compound	case	method	remark	O 1s binding energy shift without final-state effects, relative to the O average in the defect-free film [eV]	initial-state O 1s core-level shift (CLS) from the same atom's binding energy in the pristine structure [eV]
amorphous In-Ga-Zn oxide (In:Ga:Zn = 5:1:3)	O atom (bonded to 1 In and 2 Ga; 3.12 Å from the defect) at an O vacancy with one H 2.4 Å away (charge -1; as H on metal; the missing O was bonded to 2 In, 1 Ga and 1 Zn; the metals nearest to the vacant site are In at 1.5 Å, In at 1.8 Å, Zn at 2.6 Å, Ga at 2.9 Å and Zn at 3.7 Å)	r²SCAN	not checked against measurements; a learned potential made the glass; it may ionize in a larger cell; metals trap two of the electrons, and in HSE06 such forms are almost never as stable as charge +1; without the cell's charged background, about 0.2 eV higher per unit of positive charge; with the core hole its sign may differ	0.74	0.16
a-InGaO (In:Ga = 2:1)	O atom (bonded to 3 In and 1 Ga; to 2 In and 1 Ga without the defect; 2.42 Å from the defect) at interstitial H (charge -1; as H on metal; nearest metals In at 1.9 Å, In at 1.9 Å, Ga at 2.3 Å, In at 3.2 Å and Ga at 3.3 Å)	r²SCAN	not checked against measurements; a learned potential made the glass; usually not the lowest form at this charge; without the cell's charged background, about 0.2 eV higher per unit of positive charge; with the core hole its sign may differ	0.67	0.23
a-InZnO (In:Zn = 2:1)	O atom (bonded to 3 In and 1 Zn; 3.98 Å from the defect) at interstitial H (charge -1; as H on metal; nearest metals In at 1.9 Å, In at 2.0 Å, Zn at 2.9 Å, In at 3.1 Å and In at 3.1 Å)	r²SCAN	not checked against measurements; a learned potential made the glass; usually not the lowest form at this charge; without the cell's charged background, about 0.2 eV higher per unit of positive charge; with the core hole its sign may differ	0.10	-0.04
a-GaZnO (Ga:Zn = 5:1)	O atom (bonded to 2 Ga and 1 Zn; 2.29 Å from the defect) at interstitial H (charge -1; as a hydroxyl; nearest metals Ga at 2.2 Å, Zn at 2.5 Å, Ga at 2.5 Å, Ga at 2.7 Å and Ga at 3.1 Å)	r²SCAN	not checked against measurements; a learned potential made the glass; metals trap two of the electrons; includes a lasting rearrangement of the glass; without the cell's charged background, about 0.2 eV higher per unit of positive charge; with the core hole its sign may differ	-0.08	-0.30
a-GaZnO (Ga:Zn = 2:1)	O atom (bonded to 2 Ga and 1 Zn; 3.32 Å from the defect) at interstitial H (charge -1; as a hydroxyl; nearest metals Zn at 2.4 Å, Ga at 2.4 Å, Ga at 2.4 Å, Zn at 2.5 Å and Ga at 2.6 Å)	r²SCAN	not checked against measurements; a learned potential made the glass; metals trap two of the electrons; includes a lasting rearrangement of the glass; without the cell's charged background, about 0.2 eV higher per unit of positive charge; with the core hole its sign may differ	0.10	0.40
a-InGaO (In:Ga = 1:2)	O atom (bonded to 4 In; 3.49 Å from the defect) at an O vacancy (charge +2; the missing O was bonded to 2 In and 1 Ga; nearest metals Ga at 2.2 Å, In at 2.5 Å, Ga at 2.5 Å, In at 2.9 Å and In at 3.5 Å)	r²SCAN	not checked against measurements; a learned potential made the glass; without the cell's charged background, about 0.2 eV higher per unit of positive charge; with the core hole its sign may differ	0.11	0.18
a-GaZnO (Ga:Zn = 1:2)	O atom (bonded to 1 Ga and 2 Zn; 2.72 Å from the defect) at an O vacancy (charge 0; the missing O was bonded to 3 Ga and 1 Zn; nearest metals Ga at 1.6 Å, Ga at 1.7 Å, Ga at 2.1 Å, Zn at 2.4 Å and Ga at 3.1 Å)	r²SCAN	not checked against measurements; a learned potential made the glass; with the core hole its sign may differ	0.01	-0.02
amorphous indium gallium zinc oxide with an atomic ratio of In:Ga:Zn = 1:1:4	O atom (bonded to 2 In and 2 Zn; 3.00 Å from the defect) at an O vacancy holding one H (charge +1; as H on metal; the missing O was bonded to 1 In, 1 Ga and 2 Zn; nearest metals Ga at 1.8 Å, Zn at 2.0 Å, In at 2.5 Å, Zn at 2.6 Å and Ga at 3.2 Å)	r²SCAN	not checked against measurements; a learned potential made the glass; without the cell's charged background, about 0.2 eV higher per unit of positive charge; with the core hole its sign may differ	0.62	0.10
low-density a-InGaZnO4 (ρ = 4.75 g/cm³)	O atom (bonded to 3 In and 1 Zn; 3.91 Å from the defect) at an O vacancy (charge +2; the missing O was bonded to 1 In, 1 Ga and 2 Zn; nearest metals Zn at 1.9 Å, Ga at 2.2 Å, In at 2.6 Å, Zn at 2.7 Å and Zn at 3.0 Å)	r²SCAN	not checked against measurements; a learned potential made the glass; includes a lasting rearrangement of the glass; without the cell's charged background, about 0.2 eV higher per unit of positive charge; with the core hole its sign may differ	0.15	0.15
amorphous indium gallium zinc oxide with an atomic ratio of In:Ga:Zn = 3:1:1	O atom (bonded to 2 In and 2 Ga; to 2 In and 1 Ga without the defect; 3.38 Å from the defect) at interstitial H (charge -1; as a hydroxyl; nearest metals Ga at 2.5 Å, In at 2.7 Å, Ga at 2.7 Å, In at 2.9 Å and Ga at 3.1 Å)	r²SCAN	not checked against measurements; a learned potential made the glass; it may ionize in a larger cell; metals trap two of the electrons, and in HSE06 such forms are almost never as stable as charge +1; includes a lasting rearrangement of the glass; without the cell's charged background, about 0.2 eV higher per unit of positive charge; with the core hole its sign may differ	0.01	-0.53
amorphous indium gallium zinc oxide with an atomic ratio of In:Ga:Zn = 5:1:6	O atom (bonded to 2 In and 1 Zn; 3.83 Å from the defect) at interstitial H (charge +1; as a hydroxyl; nearest metals In at 2.5 Å, In at 2.6 Å, In at 2.7 Å, Ga at 2.7 Å and Zn at 3.0 Å)	r²SCAN	not checked against measurements; a learned potential made the glass; without the cell's charged background, about 0.2 eV higher per unit of positive charge; with the core hole its sign may differ	-0.41	0.01
amorphous indium gallium zinc oxide with an atomic ratio of In:Ga:Zn = 1:1:2	O atom (bonded to 1 In and 2 Ga; 3.41 Å from the defect) at an O vacancy with one H 3.1 Å away (charge -1; as H on metal; the missing O was bonded to 2 Ga and 1 Zn; the metals nearest to the vacant site are In at 1.8 Å, Zn at 2.1 Å, Ga at 2.7 Å, In at 3.0 Å and Ga at 3.1 Å)	r²SCAN	not checked against measurements; a learned potential made the glass; it may ionize in a larger cell; metals trap two of the electrons, and in HSE06 such forms are almost never as stable as charge +1; without the cell's charged background, about 0.2 eV higher per unit of positive charge; with the core hole its sign may differ	-0.19	-0.13